r2SCAN gives the (103) surface of ThCo2Ge2 (space group #139) an adsorption energy of H by r2SCAN of -0.21 eV, an adsorption energy of O by r2SCAN of -1.45 eV and an adsorption energy of H less that of O by r2SCAN of 1.23 eV.
r2SCAN gives the (001) surface of perovskite copper selenite an adsorption energy of H by r2SCAN of -0.49 eV.
r2SCAN gives the (110) surface of body-centered cubic niobium an adsorption energy of H by r2SCAN of -1.005 eV.
r2SCAN gives the (11-21) surface of TmPtIn (space group #189) an adsorption energy of H by r2SCAN of -0.585 eV, an adsorption energy of CO by r2SCAN of -1.30 eV and an adsorption energy of H less that of CO by r2SCAN of 0.72 eV.
r2SCAN gives the (0001) surface of 1T-vanadium diselenide an adsorption energy of H by r2SCAN of 0.17 eV.
r2SCAN predicts that NiRh3Zn4 (space group #123) has an adsorption energy of H by r2SCAN of -0.76 eV, an adsorption energy of CO by r2SCAN of -2.201 eV and an adsorption energy of H less that of CO by r2SCAN of 1.44 eV.
r2SCAN predicts that the (100) surface of AuBiAs (space group #198) has an adsorption energy of H by r2SCAN of 0.022 eV, an adsorption energy of CO by r2SCAN of -0.05 eV and an adsorption energy of H less that of CO by r2SCAN of 0.07 eV.
r2SCAN gives the (001) surface of Cu3Au4 (space group #139) an adsorption energy of H by r2SCAN of 0.19 eV, an adsorption energy of OOH by r2SCAN of 4.148 eV and an adsorption energy of H less that of OOH by r2SCAN of -3.96 eV.
r2SCAN gives the (510) surface of Fe7Ga3 (space group #12) an adsorption energy of H by r2SCAN of -0.89 eV, an adsorption energy of CH3 by r2SCAN of 0.10 eV and an adsorption energy of H less that of CH3 by r2SCAN of -1.00 eV.
r2SCAN predicts that TaAuBe (space group #62) (slab: large) has an adsorption energy of H by r2SCAN of -1.22 eV.
r2SCAN gives Dy4As3S (space group #139) an adsorption energy of H by r2SCAN of 0.66 eV, an adsorption energy of NH2 by r2SCAN of -0.33 eV and an adsorption energy of H less that of NH2 by r2SCAN of 0.98 eV.
r2SCAN gives the (001) surface of Hf3Se2 (space group #139) an adsorption energy of H by r2SCAN of 0.65 eV, an adsorption energy of Cl by r2SCAN of -0.52 eV and an adsorption energy of H less that of Cl by r2SCAN of 1.16 eV.